amorphous 10:1:1 indium-gallium-zinc oxide, O atom (bonded to 3 In and 1 Zn at 2.03 to 2.35 Å), defect-free, quenched sample 6 by LAK on r²SCAN geometries (remark: such values missed their lab check; a learned potential made the glass) -> C_Q(¹⁷O) 1.36 MHz
a-InZnO (In:Zn = 1:2), O atom (bonded to 2 In and 2 Zn; to 1 In and 3 Zn without the defect; 3.59 Å from the defect) at interstitial H (charge -1; as a hydroxyl; nearest metals Zn at 2.5 Å, Zn at 2.6 Å, Zn at 2.7 Å, Zn at 2.8 Å and Zn at 2.9 Å) by r²SCAN (remark: such values missed their lab check; a learned potential made the glass; it may ionize in a larger cell; metals trap two of the electrons, and in HSE06 such forms are almost never as stable as charge +1; includes a lasting rearrangement of the glass) -> C_Q(¹⁷O) 1.41 MHz, EFG asymmetry parameter η 0.21
amorphous In-Ga-Zn oxide (In:Ga:Zn = 1:1:4), O atom (bonded to 1 In and 3 Zn; 3.44 Å from the defect) at an O vacancy (charge 0; the missing O was bonded to 1 Ga and 2 Zn; nearest metals Ga at 1.5 Å, Zn at 1.7 Å, Zn at 2.2 Å, Zn at 3.1 Å and Zn at 3.2 Å) by r²SCAN (remark: such values missed their lab check; a learned potential made the glass) -> C_Q(¹⁷O) 3.66 MHz, EFG asymmetry parameter η 0.88
amorphous 1:4:1 indium-gallium-zinc oxide, O atom (bonded to 2 Ga and 1 Zn at 1.83 to 1.97 Å), defect-free, quenched sample 5 by LAK on r²SCAN geometries (remark: such values missed their lab check; a learned potential made the glass) -> C_Q(¹⁷O) 4.54 MHz
a-InZnO (In:Zn = 1:1), O atom (bonded to 3 In and 1 Zn at 1.99 to 2.24 Å), defect-free, quenched sample 5 by LAK on r²SCAN geometries (remark: such values missed their lab check; a learned potential made the glass) -> C_Q(¹⁷O) 3.63 MHz
a-InGaO (In:Ga = 2:1), O atom (bonded to 1 In and 2 Ga at 1.83 to 2.17 Å), defect-free, quenched sample 8 by r²SCAN with semicore states (remark: such values missed their lab check; a learned potential made the glass) -> C_Q(¹⁷O) 6.28 MHz
melt-quenched amorphous InGaZnO₄ (quench rate 3 K/ps), O atom (bonded to 2 In and 2 Zn; 3.55 Å from the defect) at interstitial H (charge +1; as a hydroxyl; nearest metals Ga at 2.4 Å, Zn at 2.5 Å, In at 2.6 Å, In at 3.1 Å and Zn at 3.1 Å) by LAK on r²SCAN geometries (remark: such values missed their lab check; a learned potential made the glass) -> C_Q(¹⁷O) 3.77 MHz
a-GaZnO (Ga:Zn = 2:1), O atom (bonded to 3 Ga; 2.63 Å from the defect) at an O vacancy holding two H (charge 0; as two H on metals; the missing O was bonded to 2 Ga and 1 Zn; nearest metals Ga at 1.7 Å, Zn at 1.8 Å, Ga at 2.1 Å, Ga at 3.0 Å and Ga at 3.3 Å) by r²SCAN (remark: such values missed their lab check; a learned potential made the glass) -> C_Q(¹⁷O) 5.36 MHz, EFG asymmetry parameter η 0.43
a-InGaO (In:Ga = 1:5), O atom (bonded to 3 Ga at 1.84 to 2.02 Å), defect-free, quenched sample 3 by LAK on r²SCAN geometries (remark: such values missed their lab check; a learned potential made the glass) -> C_Q(¹⁷O) 3.69 MHz
Ga₂O₃ (amorphous), O atom (bonded to 3 Ga at 1.83 to 1.89 Å), defect-free, quenched sample 7 by LAK on r²SCAN geometries (remark: such values missed their lab check; a learned potential made the glass) -> C_Q(¹⁷O) 4.65 MHz
amorphous Ga-Zn oxide (Ga:Zn = 1:5), O atom (neighbours Ga at 1.84 Å (which has 4 O), Zn at 2.03 Å (4 O), Zn at 2.09 Å (4 O), Zn at 2.17 Å (3 O); 2.99 Å from the defect) at an O vacancy holding one H (charge +1; as H on metal; the missing O was bonded to 1 Ga and 2 Zn; nearest metals Zn at 1.7 Å, Zn at 1.8 Å, Ga at 2.9 Å, Zn at 3.0 Å and Zn at 3.5 Å) by HSE06 on r²SCAN geometries (remark: such values missed their lab check; a learned potential made the glass) -> C_Q(¹⁷O) 4.42 MHz, EFG asymmetry parameter η 0.65
amorphous In-Zn oxide (In:Zn = 1:5), O atom (of a hydroxyl; neighbours Zn at 1.97 Å (which has 4 O), Zn at 2.13 Å (4 O), In at 2.30 Å (5 O); H at 1.006 Å; 1.01 Å from the defect) at interstitial H (charge -1; as a hydroxyl; nearest metals Zn at 2.3 Å, Zn at 2.3 Å, Zn at 2.5 Å, Zn at 2.5 Å and In at 2.6 Å) by r²SCAN (remark: such values missed their lab check; a learned potential made the glass; it may ionize in a larger cell; metals trap two of the electrons, and in HSE06 such forms are almost never as stable as charge +1) -> C_Q(¹⁷O) -3.47 MHz, EFG asymmetry parameter η 0.34
amorphous In-Ga-Zn oxide (In:Ga:Zn = 5:1:3), O atom (bonded to 1 In and 2 Ga; 2.80 Å from the defect) at interstitial H (charge +1; as a hydroxyl; nearest metals Ga at 2.3 Å, In at 2.5 Å, Ga at 2.8 Å, In at 2.9 Å and Zn at 3.0 Å) by HSE06 on r²SCAN geometries (remark: such values missed their lab check; a learned potential made the glass; includes a lasting rearrangement of the glass) -> C_Q(¹⁷O) 4.51 MHz
amorphous In-Ga-Zn oxide (In:Ga:Zn = 2:1:1), O atom (bonded to 2 In and 1 Ga; 3.89 Å from the defect) at an O vacancy with one H 2.6 Å away (charge -1; as H on metal; the missing O was bonded to 3 In; the metals nearest to the vacant site are In at 1.7 Å, In at 1.8 Å, In at 2.3 Å, In at 3.1 Å and Ga at 3.4 Å) by r²SCAN (remark: such values missed their lab check; a learned potential made the glass; it may ionize in a larger cell; metals trap two of the electrons, and in HSE06 such forms are almost never as stable as charge +1) -> C_Q(¹⁷O) 3.68 MHz, EFG asymmetry parameter η 0.81
a-InGaO (In:Ga = 1:2), O atom (bonded to 1 In and 2 Ga; 2.72 Å from the defect) at an O vacancy holding two H (charge +2; as one H on metal and a hydroxyl; the missing O was bonded to 3 Ga; nearest metals Ga at 1.8 Å, Ga at 2.3 Å, Ga at 2.7 Å, Ga at 3.0 Å and Ga at 3.0 Å) by r²SCAN (remark: such values missed their lab check; a learned potential made the glass) -> C_Q(¹⁷O) 4.51 MHz, EFG asymmetry parameter η 0.28
a-InZnO (In:Zn = 5:1), O atom (bonded to 3 In and 1 Zn; 3.88 Å from the defect) at an O vacancy with one H 4.1 Å away (charge +1; as H on metal; the missing O was bonded to 4 In; the metals nearest to the vacant site are In at 2.2 Å, In at 2.3 Å, In at 2.5 Å, In at 2.7 Å and Zn at 2.9 Å) by HSE06 on r²SCAN geometries (remark: such values missed their lab check; a learned potential made the glass; the sign means little, as η is near 1) -> C_Q(¹⁷O) -2.66 MHz